crystal  space group  theory  result
Co3Pt  Cmmm  DFT (r2SCAN)  partial DOS of Co 3d states at E_F per eV and Co atom 0.74; partial DOS of Pt 5d states at E_F per eV and Pt atom 0.30
ErRhSn  P-62m  DFT (r2SCAN)  partial DOS of Er 5d states at E_F per eV and Er atom 0.48; partial DOS of Rh 4d states at E_F per eV and Rh atom 0.48; partial DOS of Sn 5s states at E_F per eV and Sn atom 0.015; partial DOS of Sn 5p states at E_F per eV and Sn atom 0.52